formula, case, functional, remark, result
amorphous InGaZnO4 (cooled at 3 K/ps), "Zn atom (bonded to 4 O; to 5 O without the defect; 2.31 Å from the defect) at an O vacancy with one H 2.2 Å away (charge -1; as H on metal; the missing O was bonded to 1 In, 1 Ga and 2 Zn; the metals nearest to the vacant site are Ga at 1.7 Å, Zn at 1.8 Å, Zn at 2.3 Å, In at 2.4 Å and Zn at 2.9 Å)", r²SCAN, "such values missed their lab check; a learned potential made the glass; metals trap two of the electrons, and in HSE06 such forms are almost never as stable as charge +1", quadrupole coupling C_Q of ⁶⁷Zn 22.1 MHz; field-gradient asymmetry η 0.56
amorphous Ga-Zn-O with Ga:Zn = 1:2, "Zn atom (bonded to 4 O at 1.96 to 2.16 Å), defect-free, melt-quenched sample 4", HSE06 on r2SCAN geometries, such values missed their lab check; a learned potential made the glass, quadrupole coupling C_Q of ⁶⁷Zn 31.8 MHz
amorphous In-Zn-O with In:Zn = 1:3, "Zn atom (bonded to 4 O; 2.64 Å from the defect) at an O vacancy holding one H (charge +1; as H on metal; the missing O was bonded to 1 In and 3 Zn; nearest metals Zn at 1.8 Å, In at 2.1 Å, Zn at 2.5 Å, Zn at 2.6 Å and Zn at 2.9 Å)", HSE06 on r2SCAN geometries, such values missed their lab check; a learned potential made the glass, quadrupole coupling C_Q of ⁶⁷Zn 29.8 MHz
amorphous Ga-Zn-O with Ga:Zn = 1:1, "Zn atom (bonded to 4 O; 2.55 Å from the defect) at interstitial H (charge +1; as a hydroxyl; nearest metals Zn at 2.3 Å, Zn at 2.3 Å, Ga at 2.4 Å, Zn at 2.5 Å and Ga at 3.0 Å)", HSE06 on r2SCAN geometries, "such values missed their lab check; a learned potential made the glass; the sign means little, as η is near 1", quadrupole coupling C_Q of ⁶⁷Zn 18.5 MHz